{"formula": "Hf3TiO8 (hafnium titanium oxide)", "sg": "I-42m", "case": "Ti 2p3/2 level", "xc": "HSE06 hybrid DFT", "core-level binding energy referenced to the VBM [eV]": 455.00}
{"formula": "Cd4Te3Se", "sg": "Pmm2", "case": "electron transport", "xc": "r2SCAN with spin–orbit coupling", "Seebeck coefficient (1e+18 cm⁻³ doping, 600 K) [μV K⁻¹]": -284, "Seebeck coefficient (1e+19 cm⁻³ doping, 600 K) [μV K⁻¹]": -120}
{"formula": "Zn3CoFe8O16", "sg": "P-4m2", "case": "at 300 K", "xc": "r2SCAN+U", "κ_lat (a axis) [W m⁻¹ K⁻¹]": 20, "κ_L along b [W m⁻¹ K⁻¹]": 20, "κ_lat (c axis) [W m⁻¹ K⁻¹]": 20}
{"formula": "RbC8 (rubidium carbide)", "sg": "Fddd", "case": "electron transport", "xc": "HSE06 with spin–orbit coupling", "Seebeck coefficient (1e+18 cm⁻³ doping, 900 K) [μV K⁻¹]": -16, "Seebeck coefficient (1e+19 cm⁻³ doping, 900 K) [μV K⁻¹]": -16, "Seebeck coefficient (1e+20 cm⁻³ doping, 900 K) [μV K⁻¹]": -16, "Seebeck coefficient (1e+21 cm⁻³ doping, 900 K) [μV K⁻¹]": -14}